Computed values

With PBEsol, we obtain for tetragonal Cu8Si3Ge (space group I4mm) a formation energy from the elements of 0.00 eV/atom.
With r2SCAN, we obtain for spinel ZnCr2Se4 (remark: doubtful: it includes the strain energy of another functional's geometry) a formation energy from the elements of -0.85 eV/atom.
With rev-vdW-DF2, we obtain for monoclinic Na3Ag2AuC6 (space group C2/m) (remark: doubtful: it includes the strain energy of another functional's geometry) a formation energy from the elements of 0.34 eV/atom.
With HSE06, we obtain for hexagonal TiPdGe (space group P6_3mc) (remark: doubtful: it includes the strain energy of another functional's geometry) a formation energy from the elements of -0.74 eV/atom.
Calculations on trigonal NaIrS2 (space group P-3m1) with PBEsol yield a formation energy from the elements of -0.75 eV/atom.
Calculations on orthorhombic Ba5ZnIn2 (space group Pbam) with SOGGA (remark: doubtful: it includes the strain energy of another functional's geometry) yield a formation energy from the elements of -0.22 eV/atom.
Calculations on orthorhombic TaMoRuCo4Rh (space group Amm2) with SOGGA yield a formation energy from the elements of -0.21 eV/atom.
With r2SCAN+D3(BJ), we obtain for Li4BaBi2 (space group R-3m) a formation energy from the elements of -0.83 eV/atom.
With PBEsol, we obtain for Cu4TiSiSe2Te4 (space group Cm) a formation energy from the elements of -0.18 eV/atom.
With r2SCAN, we obtain for cubic MnNiSn (space group F-43m) a formation energy from the elements of -0.21 eV/atom.
With r2SCAN, we obtain for monoclinic Pd6InSn7 (space group Cm) a formation energy from the elements of -0.43 eV/atom.
With AM05, we obtain for orthorhombic HfSbTe (space group Immm) (remark: doubtful: it includes the strain energy of another functional's geometry) a formation energy from the elements of -0.66 eV/atom.
Calculations on NbPdZn2 (space group P4/mmm) with rMS-RPBEl (remark: doubtful: it includes the strain energy of another functional's geometry) yield a formation energy from the elements of -0.29 eV/atom.
Calculations on tetragonal Zr8Ni2AlGa (space group P422) with r2SCAN yield a formation energy from the elements of -0.36 eV/atom.
Calculations on monoclinic Rh3Co3Ru2 (space group P2/m) with r2SCAN yield a formation energy from the elements of 0.15 eV/atom.
Calculations on tetragonal WIr2Al (space group P4/mmm) with HSE06 (remark: doubtful: it includes the strain energy of another functional's geometry) yield a formation energy from the elements of -0.74 eV/atom.
Calculations on monoclinic ZrTi5C6 (space group C2/m) with HSE06 (remark: doubtful: it includes the strain energy of another functional's geometry) yield a formation energy from the elements of -0.98 eV/atom.
Calculations on monoclinic Pd4Ni4Sn3Ge (space group Cm) with MACE-MPA-0 (machine-learned potential) yield a formation energy from the elements of -0.35 eV/atom.
With PET-MAD-S 1.6 (machine-learned potential), we obtain for orthorhombic Y2Se3 (space group Fddd) a formation energy from the elements of -2.21 eV/atom.
Calculations on monoclinic KLaHfZrO6 (space group Cm) with LDA (remark: doubtful: it includes the strain energy of another functional's geometry) yield a formation energy from the elements of -3.39 eV/atom.
With TM, we obtain for triclinic AlInGa6Te4Se4 (space group P1) (remark: doubtful: it includes the strain energy of another functional's geometry) a formation energy from the elements of -0.39 eV/atom.
With PBEsol, we obtain for SrPb3Cu2O6 (space group C2) a formation energy from the elements of -1.18 eV/atom.
Calculations on cubic Ti3Zn3N (space group Fd-3m) with MACE-MPA-0 (machine-learned potential) yield a formation energy from the elements of -0.74 eV/atom.
With r2SCAN, we obtain for tetragonal MgScNi (space group P4/mmm) a formation energy from the elements of -0.23 eV/atom.
Calculations on rhombohedral Mg2GaIn3O8 (space group R3m) with HSE06 yield a formation energy from the elements of -2.02 eV/atom.
With HSE06, we obtain for monoclinic Pb3Se2Te (space group P2/m) a formation energy from the elements of -0.55 eV/atom.
Calculations on tetragonal Cr3Rh4 (space group I4/mmm) with LDA (remark: doubtful: it includes the strain energy of another functional's geometry) yield a formation energy from the elements of -0.02 eV/atom.
Calculations on Sc2GaTe (space group Cmcm) with r2SCAN yield a formation energy from the elements of -1.04 eV/atom.
Calculations on tetragonal Mg3IrAu2 (space group P4/mmm) with PBEsol yield a formation energy from the elements of -0.48 eV/atom.
With LDA, we obtain for triclinic BaAg2SiSTe3 (space group P1) (remark: doubtful: it includes the strain energy of another functional's geometry) a formation energy from the elements of -0.57 eV/atom.
Calculations on tetragonal Zn3SnSe4 (space group I-42m) with SCAN+rVV10 yield a formation energy from the elements of -0.52 eV/atom.
Calculations on MgGaAlSe2Te2 (space group P1) with r2SCAN yield a formation energy from the elements of -0.84 eV/atom.